At the LDA level, diamond-cubic Ge (space group Fd-3m) shows a theoretical band gap of 0.00 eV. According to HSE06, a (100) slab of orthorhombic potassium tin tribromide (KSnBr3) (space group Cmcm, No. 63) (4.3 Å film) has a theoretical band gap of 3.14 eV. At the PBEsol level, hexagonal ScCu3Ga2 (space group P6_3/mmc, No. 194) shows a theoretical band gap of 0.00 eV. At the r2SCAN+SOC level, a (11-20) slab of hexagonal ordered Sc2CS0.5Se0.5 (space group P-6m2, No. 187) (8.6 Å film) shows a theoretical band gap of 0.54 eV. At the r²SCAN level, a (110) slab of monoclinic MgY2F8 (space group C2/m, No. 12) (11.0 Å film) shows a theoretical band gap of 6.89 eV. According to r²SCAN, Ag4Cu3Ni2 (space group C2/m) has a theoretical band gap of 0.00 eV. According to PBEsol, a (001) slab of orthorhombic ZrCoGe (space group Pnma, No. 62) (7.1 Å film) has a theoretical band gap of 0.00 eV. At the HSE06 level, Cs3AgAuI (space group C2/c) shows a theoretical band gap of 2.09 eV. According to HISS+SOC, a (010) slab of monoclinic Ag2CdSiSeTe3 (space group Cm, No. 8) (13.1 Å film) has a theoretical band gap of 1.69 eV. According to r2SCAN+rVV10, the (0001) surface of Ir2CoAl4 (space group R-3m) (6.6 Å film) has a theoretical band gap of 0.00 eV. At the HSE06 level, Be2Ge2PSb3 (space group C2) shows a theoretical band gap of 0.59 eV. According to GW (G0W0@HSE06), monoclinic Ge2Bi2Se5 (space group Cm, No. 8) has a theoretical band gap of 0.60 eV. According to rev-vdW-DF2, tetragonal Hf5In (space group P4/mmm, No. 123) has a theoretical band gap of 0.00 eV. According to HSE06, Sr2FeO3 (space group Immm) has a theoretical band gap of 1.73 eV. At the HSE06 level, a (11-20) slab of rhombohedral AISe (AgInSe2) (space group R3m, No. 160) (6.5 Å film) shows a theoretical band gap of 1.56 eV. When bulk AgInSe2 (chalcopyrite, I-42d) is measured, the band gap is 1.2 eV (298 K). At the HISS level, a (110) slab of tetragonal Ti4Nb3 (space group I4/mmm, No. 139) (4.6 Å film) shows a theoretical band gap of 0.00 eV. According to HSE12, a (010) slab of PtPd4Bi (about 8 Å thick (on the ordered crystal's own axes), with Zn for the outermost Pd) has a theoretical band gap of 0.00 eV. According to rSCAN, Hf3Cu4Ge2 (space group P-62m) has a theoretical band gap of 0.00 eV. According to HSE06, a (110) film of Pd2AuBi (about 9 Å thick) has a theoretical band gap of 0.00 eV. According to PBEsol, tetragonal ordered Mg1.5Cd0.5TaPd9 (space group I4mm, No. 107) has a theoretical band gap of 0.00 eV. According to HSE06, triclinic ordered BaSi0.5Ge0.5Te3 (space group P1, No. 1) has a theoretical band gap of 0.96 eV. At the HSE06 level, a (001) slab of YAuSi (about 12 Å thick (on the ordered crystal's own axes), with La for the outermost Y) shows a theoretical band gap of 0.00 eV. At the HSE06 level, a (101) slab of Mg5PdAg4 (about 13 Å thick ({510} on the underlying cubic axes), with Au for the outermost Ag) shows a theoretical band gap of 0.00 eV. At the HSE06 level, the (001) surface of Ti4CSb2 (space group I4/mmm) (7.0 Å film) shows a theoretical band gap of 0.00 eV.